DFT results

[r2SCAN+rVV10] tetragonal (P42/nmc) phase of HfO2 doped with Mg on 6.25% of cation sites, with 3.12% of the O sites vacant for charge compensation, clamped to the polar phase's (001) plane at +2% biaxial strain, in its own lowest orientation, one quasi-random Hf30Mg2O62 cell (remark: not checked against measurements; the tetragonal cell is distorted, and is tetragonal only on average): mean electronic dielectric constant = 4.55